{"compound": "substrate-free HfO2 film with a thickness of 6 cation layers, cut parallel to the (001) plane of the polar Pca21 crystal", "system": "bulk P ∥ c, 1×2 cell, 2 × [OH⁻(ads) on the +P face, H⁺(ads) on the −P face] per 52 Å² cell", "method": "one-shot HSE06 on r²SCAN+rVV10 orbitals and geometries", "remark": "not checked against measurements; sensitive to the arrangement of H; the k-mesh can miss a band edge", "EA (bulk band edge, positive polar face) [eV]": 1.36, "electron affinity E_vac − E_C (bulk E_C, surface with negative bound polarization charge) [eV]": 0.28}
{"compound": "free-standing (101) slab of tetragonal (P42/nmc) ZrO2 with 6 cation layers", "system": "hkl in the 3.6 × 3.6 × 5.2 Å cell setting, 1×2 surface supercell, pristine surfaces", "method": "r²SCAN+rVV10", "remark": "not checked against measurements; the k-mesh can miss a band edge", "mean electron affinity χ of the two faces, referenced to the bulk conduction band minimum [eV]": 2.95}
{"compound": "a free-standing (010) film of 6 cation layers cut from polar orthorhombic (Pca21) Hf0.5Zr0.5O2", "system": "polar axis c, Hf and Zr in alternate planes, with 1 × (O replaced by 2 Cl) on each face per 27 Å² cell", "method": "HSE06 on r²SCAN+rVV10 geometries", "remark": "not checked against measurements; the k-mesh can miss a band edge", "mean electron affinity χ of the two faces, referenced to the bulk conduction band minimum [eV]": 3.95}